DFT results

We ran MACE-MPA-0 (machine-learned potential) on a two-dimensional crystal of NbCoTe₂ (-2% biaxial strain in its plane) and found that its energy relative to the unstrained cell is 9.770 meV/atom and its mean in-plane stress, positive in tension is -2.600 N/m.
When Ba2PbTi3O9 in P4/mmm is calculated with B3LYP, the calculated smallest direct gap is 3.630 eV.
When hexagonal YCo₄Ni in P6̄m2 (+2.25% shear strain between [11-20] and [0001]) is calculated with GGA-PBE, the density of states within about 0.2 eV of the Fermi level is 1.393 states/eV per atom, the spin polarisation near the Fermi level is -75.36 %, the largest spin moment on one atom is 1.516 μB, the energy relative to the unstrained cell is 0.849 meV/atom and the shear stress is 0.934 GPa.
When MgCdZn2Se4 in Pm is calculated with PET-MAD-S 1.6+D3(BJ) (machine-learned potential), the energy of formation is -0.97 eV per atom.
Measurements on SiC (P63mc) find a = 3.079, c = 20.147 Å (8H, 300 K). Measurements on SiC (moissanite (hexagonal), P63mc) find a density of 3.2 g/cm³. When 8H-SiC is calculated with GGA-PBEsol, the lattice constant a is 3.079 Å, the lattice constant c is 20.13 Å, the density is 3.223 g/cm³, the mean distance to the nearest neighbour is 1.885 Å, the shortest distance from C to its first shell of neighbours is 1.884 Å and the longest distance from C to its first shell of neighbours is 1.893 Å.
As measured, unstrained ZrO2 (phase not stated) has a density of 5.89 g/cm³. When rutile-type ZrO₂ in P4₂/mnm (-1.5% biaxial strain in the (001) plane) is calculated with GGA-PBEsol, the lattice constant a is 4.781 Å, the lattice constant c is 3.277 Å, the density is 5.464 g/cm³, the mean distance to the nearest neighbour is 2.071 Å, the shortest distance from Zr to its first shell of neighbours is 2.071 Å and the longest distance from Zr to its first shell of neighbours is 2.097 Å.
We ran LDA on Ga4TeSeS2 in P3m1 and found that its hole mass (harmonic mean over directions) is 0.233 m_e.
When WMoSe4 in P-6m2 (+0.8% biaxial strain in the (0001) plane) is calculated with PET-OMat-S+D3(BJ) (machine-learned potential), the energy relative to the unstrained cell is 1.707 meV/atom and the mean in-plane stress, positive in tension is 1.699 GPa.